DFT results

formula  space group  functional  ΔH_f [eV per atom]
CHONS  P-1, triclinic  r²SCAN+D4  -0.17
SnMgCu2S4  I-4, tetragonal  DFT-r2SCAN  -0.73
K2Fe3CuAs4  C222  r²SCAN+rVV10  -0.35
HfYO2N  Cm, monoclinic  DFT-r2SCAN  -3.09
FeBaGe2O6  I4/mmm, tetragonal  DFT-r2SCAN  -2.02
TaAlEu2O6  Fm-3m, cubic  DFT-PBE  -3.01
ZnMnLaGe2  I-4m2, tetragonal  DFT-r2SCAN  -0.60
GeCl2  Pnma, orthorhombic  DFT-r2SCAN  -0.86